Calculated properties

Crystal & Symmetry & Case & Theory & Remark & Result \\
\hline
polar Pca2₁ Hf$_{0.75}$Zr$_{0.25}$O$_2$ containing Ga on 12.5% of cation sites together with compensating O-site vacancies on 3.12% of O sites & - & zero pressure, single Hf$_{21}$Zr$_7$Ga$_4$O$_{62}$ SQS realization, uniform (no nucleation or domain walls) switching via Pbcm with through-plane O displacement past the cations & DFT (PBEsol) & the same calculation in r2SCAN+rVV10 missed its lab check; includes an atom's hop to another site; real films switch at far lower fields & intrinsic coercive field from the maximum slope of the switching path, forward 17.3 MV/cm; theoretical intrinsic coercivity from the steepest slope of the polarization-reversal path, backward 14.1 MV/cm \\
freestanding Hf$_{0.5}$Zr$_{0.5}$O$_2$ membrane with (111) faces and 6 cation layers, derived from the polar oIII polymorph (Pca2_1) & - & polar axis c, Hf and Zr in alternate planes, with 1 × (OH⁻ added on the positive face and H⁺ added on the negative face), doped with 2 La for Hf and 1 O vacancy per 45 Å² cell, dopants in the outermost cation layer at the polarization's negative face & r2SCAN on r2SCAN+rVV10 geometries & not checked against measurements; sensitive to the arrangement of H & change in E$_{vac}$(positive polar face) − E$_{vac}$(negative polar face) due to doping 0.60 eV \\
protolysis of Rh(Me-amd)(CO)$_2$ by CH$_3$SH in the gas phase, giving Rh(CH$_3$S)(CO)$_2$ and HMe-amd & - & HMe-amd: N,N'-dimethylacetamidine, Me-amd: N,N'-dimethylacetamidinate & transition-state theory with Eckart tunneling on r2SCAN-D4//ωB97X-D3(BJ) & the same calculation in ωB97M-V missed its lab check on rates & log10 k at 100 °C (high-pressure limit, k in cm³ molecule⁻¹ s⁻¹) -16.9; log10 k at 200 °C (high-pressure limit, k in cm³ molecule⁻¹ s⁻¹) -16.4; log10 k at 300 °C (high-pressure limit, k in cm³ molecule⁻¹ s⁻¹) -16.1; log10 k at 400 °C (high-pressure limit, k in cm³ molecule⁻¹ s⁻¹) -15.8 \\
amorphous InGaZnO$_4$ network & - & reaction In-O + HBr → In-Br + H-O of one molecule with one In-O bond, mean of representative bonds, n = 3 & rev-vdW-DF2 on r2SCAN+rVV10 geometries & the same calculation in r2SCAN+rVV10 missed its lab check on reaction energies; a learned potential made the glass; the search is unsure in glasses with a metal; at some sites the attacked bond doesn't fully break & energy change on reaction, starting from the free gas and the gas-free glass (negative when favoured) 1.85 eV \\
bixbyite indium sesquioxide & - & Mg–Sn defect pair (Mg$_\text{In}$–Sn$_\text{In}$), charge +1, spin 1/2, on the In site with 6 O at a mean 2.18 Å and the In site with 6 O at a mean 2.19 Å, about C1 symmetry, nucleus: In with 6 O at 2.16 to 2.29 Å, 2.29 Å from the atom with the most spin & PBEsol on HSE06 geometries & - & ¹¹⁵In nuclear quadrupole coupling constant 154 MHz; N↑ − N↓ in the atom's Voronoi cell -0.004 electrons \\
TiN (titanium mononitride) & - & Ti-site S & DFT (PBEsol) & not checked against measurements & hydrostatic strain-induced shift in formation energy at ΔV/V = -1.5% 61 meV; hydrostatic strain-induced shift in formation energy at ΔV/V = +1.5% -75 meV; change in defect formation energy at -2% biaxial strain in the (001) plane 90 meV; change in defect formation energy at +2% biaxial strain in the (001) plane -197 meV; ΔE^f (σ ∥ [100], ε = -1%) 26 meV; ΔE^f (σ ∥ [100], ε = +1%) -35 meV \\
hexacarbonyl(tert-butylacetylene)dicobalt adsorbed on pristine Ta(110) & - & coverage 0.81 × 10¹⁴ cm⁻², molecular state & r2SCAN+rVV10 & partly dissociated, with a bond stretched by over 18%; at best metastable, as a reacted form is lower in r2SCAN+rVV10 & Bader charge on the adsorbate (net, positive for electron loss) -6.77 e; ΔΦ -0.37 eV \\
W (tungsten) & Im$\bar{3}$m & freestanding [110]-oriented nanowire, 1.04 nm in diameter,, periodic cell containing 24 atoms & r2SCAN meta-GGA & magnetic here, unlike the bulk, perhaps spuriously; another spin state competes; another spin state is nearly tied, and may conduct very differently & minimum local magnetic moment (negative if antiparallel to the largest) -0.12 Bohr magnetons; sum of local magnetic moments per 24-atom cell 0.25 Bohr magnetons \\
GaN (gallium(III) nitride) & F$\bar{4}$3m & under uniaxial tension along [110], all other stress components relaxed & r2SCAN meta-GGA & - & energy relative to the unstrained structure at 1% tensile strain 1.0 meV per atom; energy relative to the unstrained structure at 2.5% tensile strain 6.3 meV per atom; energy relative to the unstrained structure at 5% tensile strain 23.7 meV per atom; energy relative to the unstrained structure at 7.5% tensile strain 50.7 meV per atom; energy relative to the unstrained structure at 10% tensile strain 85.6 meV per atom; energy relative to the unstrained structure at 12.5% tensile strain 126.7 meV per atom \\
MoF$_5$(ads) → MoF$_4$(ads) + F(ads) on tetragonal MoSi$_2$(112) (Si termination, Si precoverage 16.9 nm⁻²) & - & slab cell with a surface area of 1.24 nm² & RPBE//rev-vdW-DF2 & the layer has a lower arrangement that the search missed; the surface itself rearranges; counts from the reactant's rearranged layer; no saddle, as the path falls straight to the products; the top lies below the separated reactants or products & maximum energy along the proposed reaction path, relative to the gas-phase reactant -0.95 eV \\
heavily doped Ge (Fd-3m) with Be substituting for 0.781% of the host atoms (3.4×10²⁰ cm⁻³) & - & neutral dopants in a periodic supercell, lattice constants fixed at the undoped r2SCAN values, -43m site symmetry & r2SCAN meta-GGA & not checked against measurements & average distance from Be to its nearest neighbors 2.259 Å; displacement Δr of Be relative to the host lattice site 0.00 Å; average distance from the original host atom to its nearest neighbors before substitution 2.458 Å \\
HfF$_4$(100) with an extra HfF$_4$ formula unit & - & reaction HfI4* → HfI4(g) at the added Hf atom (originally bonded to 6 F), 1.52 nm² slab cell & RPBE//r2SCAN+rVV10 & not checked against measurements & E$_{des}$ of the etch product -0.57 eV \\
diamond cubic Si & Fd-3m & Au on Si's site next to Te on Si's site, charge +1, spin 1, about C3v symmetry, nucleus: Si with 4 Si at 2.35 to 2.36 Å, 7.71 Å from the atom with the most spin, mean of 6 alike & r2SCAN on HSE06 geometries & the ground state is unsure; the isotropic part lacks core polarization & Si-29 contact hyperfine constant -4.43 MHz; axial spin-dipolar term b of the ²⁹Si A-tensor (A∥ = a$_{iso}$ + 2b) -1.11 MHz \\
Rh(100) with adsorbed NH$_3$ & - & - & detailed balance with unit sticking on optB88-vdW//rev-vdW-DF2 & the same calculation in rev-vdW-DF2 missed its lab check on binding energies & lg(k$_{des}$/s⁻¹) at T = 200 °C 3.6; lg(k$_{des}$/s⁻¹) at T = 300 °C 5.5; lg(k$_{des}$/s⁻¹) at T = 400 °C 6.8 \\
NiSi(010) (clean surface, Pnma indexing, b = shortest axis) & - & C atom (bonded to H, N and C, and to Si of the surface) of intact adsorbed pyrrole, areal coverage of 0.89 per square nanometer & r2SCAN ΔSCF on r2SCAN+rVV10 geometries & not checked against measurements; the thin slab distorts; the surface is metastable, as it has a lower form & core-level C 1s binding-energy shift (relative to C bonded to H, N and C in gaseous pyrrole, after adding the adsorbate-free surface's work function) -0.63 eV; initial-state part of the C 1s shift (relative to C bonded to H, N and C in gaseous pyrrole, after adding the adsorbate-free surface's work function) 2.00 eV; final-state (screening) part of the C 1s shift (relative to C bonded to H, N and C in gaseous pyrrole, after adding the adsorbate-free surface's work function) -2.63 eV \\
amorphous In-Ga oxide (In:Ga = 1:2) & - & In atom (bonded to 5 O; 3.64 Å from the defect) at interstitial H (charge +1; as a hydroxyl; nearest metals Ga at 2.4 Å, Ga at 2.5 Å, In at 2.5 Å, Ga at 2.6 Å and In at 2.8 Å) & LAK on r2SCAN geometries & such values missed their lab check, which had only other elements; a learned potential made the glass & QCC C_Q for In-115 -97 MHz \\
thermal atomic layer deposition of WSi$_2$ from W(CO)$_6$ followed by SiH$_2$I$_2$ on the Si-terminated (112) surface of tetragonal WSi$_2$ & - & doses: 10 Pa for 2 s then 100 Pa for 10 s, with 5 s purges & a mean-field microkinetic model on rev-vdW-DF2 (worse than guessing on published processes) & this model missed its lab check; growth from the precursor alone may be false; the model has no sink for the precursor's carbon, so any that stays limits growth; saturation is unsure, as dense layers rebuild the surface; unlimited, CVD-like growth from an endless supply of gas, off the film's composition; not yet steady & net W atom uptake per ALD cycle at 400 °C 14 atoms/nm² \\
alpha-Al2O3 & R-3c & interstitial Fe, net spin 0 μB at charge +2 and 1 μB at charge +1, in a metastable form at charge +1 & HISS & the spin is unsure; a lower electronic state was found; from an extrapolated curve; such barriers missed their lab check, and real ones can be far lower & ΔE$_b$ for electron capture, q = +2 (classical, from potential energy curves along the configuration coordinate) 0.68 eV \\
(101) surface of α-cristobalite SiO$_2$ with 4.9 Q³ silanols per nm² & - & reaction La-O-H* + Ti(OMe)4 → La-O-Ti(OMe)3* + MeOH (next cycle's ligand exchange; following O-H* + LaCp3 → O-La(C5H5)2* + CpH and then O-La(C5H5)2* + H2O → O-La(C5H5)(OH)* + CpH and then O-La(C5H5)(OH)* + H2O → O-La(OH)2* + CpH; the grafted La is bonded to two O and two OH of the surface), A$_{cell}$ = 1.63 nm² & r2SCAN+rVV10 & this method missed its lab check on barriers; the starting surface has a lower form & energy barrier relative to the adsorbed reactants 0.77 eV; relative energy of the TS (separated reactants = 0) -1.65 eV; reverse energy barrier from the product state before desorption 0.24 eV; overall barrier height including desorption, max(E$_j$ − E$_i$) over all states i and later states j 1.29 eV \\
H at the coincidence-site interface formed by joining Cu(111) to W(110) & - & solute coverage 1 atom per 1.11 nm², 10:8 coincidence cell, 5.3° rotation, W strained -0.3% and -2.3% & r2SCAN meta-GGA & not checked against measurements; an idealized interface, with no sites tried inside the W & solute binding energy at the most stable site relative to an interstitial site in bulk Cu, negative if bound -0.30 eV \\
amorphous In-Ga oxide (In:Ga = 1:5) & - & O atom (bonded to 2 In and 2 Ga; 2.68 Å from the defect) at interstitial H (charge +1; as a hydroxyl; nearest metals Ga at 2.3 Å, In at 2.4 Å, Ga at 2.5 Å, In at 2.7 Å and Ga at 2.8 Å) & r2SCAN meta-GGA & such values missed their lab check; a learned potential made the glass & ¹⁷O NMR quadrupolar coupling parameter C_Q -2.05 MHz; quadrupolar asymmetry parameter η$_Q$ 0.67 \\
amorphous form of Ga$_2$O$_3$ & - & O atom (bonded to 3 Ga; 2.61 Å from the defect) at an O vacancy with one H 2.5 Å away (charge -1; as H on metal; the missing O was bonded to 3 Ga; the metals nearest to the vacant site are Ga at 1.1 Å, Ga at 1.6 Å, Ga at 2.5 Å, Ga at 3.1 Å and Ga at 3.4 Å) & r2SCAN meta-GGA & such values missed their lab check; a learned potential made the glass; metals trap two of the electrons & ¹⁷O NMR quadrupolar coupling parameter C_Q 5.53 MHz; quadrupolar asymmetry parameter η$_Q$ 0.60 \\
In-Ga-Zn oxide (amorphous, 3:2:1 metal atomic ratio) & - & Zn atom (bonded to 4 O; 2.55 Å from the defect) at interstitial H (charge +1; as a hydroxyl; nearest metals In at 2.5 Å, Zn at 2.5 Å, Zn at 2.8 Å, In at 2.9 Å and In at 3.0 Å) & r2SCAN meta-GGA & such values missed their lab check; a learned potential made the glass & QCC C_Q for Zn-67 17.3 MHz; quadrupolar asymmetry parameter η$_Q$ 0.53 \\
an antiparallel bilayer of CdCl2 on GaSe midway between AbbA BaC and AbbA CbA stacking & - & sites lettered from the bottom, anions in capitals, strained to a common lattice & rev-vdW-DF2 & not checked against measurements; sensitive to the choice of valence shells & energy difference from the AbbA BaC stacking order 12.10 meV per unit cell; interlayer separation measured between the facing planes of atoms 3.231 Å \\
clean (001)-oriented monoclinic HfO$_2$ surface & - & F atom (bonded to B, and to Hf of the surface; F-B 1.57 Å, F-surface Hf 2.08 Å) of intact adsorbed BF3, areal coverage of 0.95 per square nanometer & HSE06 ΔSCF on r2SCAN+rVV10 geometries & not checked against measurements; the surface is metastable, as it has a lower form; partly dissociated, with a bond stretched by over 18%; at best metastable, as a reacted form is lower; a bond of the surface opens & chemical shift ΔE$_b$ of the fluorine 1s binding energy relative to fluorine bonded to boron in BF$_3$ vapour -2.30 eV \\
zircon (ZrSiO$_4$) & - & vacancy–H defect pair (V$_\text{O}$–H$_\text{i}$), charge -2, spin 1/2, about C1 symmetry, nucleus: Si with 4 O at 1.59 to 1.64 Å, 3.23 Å from the atom with the most spin & DD-PBE0 on HSE06 geometries & the isotropic part lacks core polarization & Si-29 contact hyperfine constant -10.6 MHz; axial spin-dipolar term b of the ²⁹Si A-tensor (A∥ = a$_{iso}$ + 2b) -0.86 MHz \\
InGaZnO4 (R3m) with Ge on 25% of the Zn sites (3.1×10²¹ cm⁻³) & - & crystal with Ga and Zn in separate layers, periodic array of neutral dopants, at the undoped r2SCAN lattice, site symmetry m, no spin-orbit coupling & LAK on r2SCAN geometries & not checked against measurements; the host is distorted throughout the cell; the valence band edge is ill-defined & calculated band center of the Ge s-derived in-gap state above the valence band edge 1.61 eV; calculated bottom of the Ge s in-gap level, above E$_{VBM}$ 1.27 eV; calculated maximum energy of the Ge s-like band in the gap above the valence band edge 1.77 eV; f$_{occ}$ of the Ge s in-gap level 100 %; share on Ge of the Ge s level in the gap 32 % \\
H-free amorphous silicon oxycarbide with 9 at.% C (Si$_{42}$C$_{10}$O$_{64}$ model) & - & reaction Si-C + CH3OH → Si-OCH3 + H-C of one molecule with one Si-C bond, for a single site chosen for its low-energy transition state, bond length 1.94 Å, the Si under attack bound to 3 O and 1 C and the departing C to 4 Si, Si–C–Si angles to the bond 106°, 110° and 114° & PBE0-D3(BJ) on r2SCAN+rVV10 geometries & not checked against measurements; the glass is a bond-switching model & reactant complex energy with respect to the isolated molecule and the empty glass -0.65 eV \\
N atom migration along the coincidence-matched Ir(111)/TiN(111) heterointerface with Ti-terminated TiN & - & 16:13 coincidence cell, rotation angle 13.9°, TiN strained by 0.8% and 0.8% & r2SCAN meta-GGA & this method missed its lab check; an idealized interface & diffusion barrier of interstitial N along [$\bar{1}$01] 1.96 eV; diffusion barrier of interstitial N along [1$\bar{2}$1] 1.96 eV \\
Pt on S's site in free-standing monolayer 1T-HfS2 & - & - & rev-vdW-DF2 & not checked against measurements & ΔH$_f$ of the neutral defect vs. fcc Pt and α-S 2.20 eV \\
otherwise H-passivated Ge(001)-2×1 surface & - & reaction Si3H8(g) → Si2H5* + SiH3* (dissociative adsorption; Si2H5 goes to the Ge atom and SiH3 to the Sn atom) at the two atoms of one dimer (bare Ge and bare Sn), in-plane supercell area 2.56 nm² & transition-state theory on r2SCAN+rVV10 & this method missed its lab check on barriers; one fragment hasn't reached its own site & decadic logarithm of the rate per available site in 1/s, from the gas phase over the barrier, at 1 Torr and 300 °C 1.4; decadic logarithm of the rate per available site in 1/s, from the gas phase over the barrier, at 1 Torr and 400 °C 1.2; decadic logarithm of the rate per available site in 1/s, from the gas phase over the barrier, at 1 Torr and 500 °C 1.1; log10 of the surface reaction rate constant in s⁻¹, starting from the adsorbed state, at 300 °C 8.3; log10 of the surface reaction rate constant in s⁻¹, starting from the adsorbed state, at 400 °C 8.8; log10 of the surface reaction rate constant in s⁻¹, starting from the adsorbed state, at 500 °C 9.2 \\
gaseous SnCl(NH2)3 & - & name: triamidochlorotin & binary-encounter-Bethe (BEB) theory on Hartree-Fock orbitals with an ωB97M-V threshold & this method missed its lab check & maximum of the total ionization cross section σ$_{ion}$(E) for electron collisions 14.4 Å² \\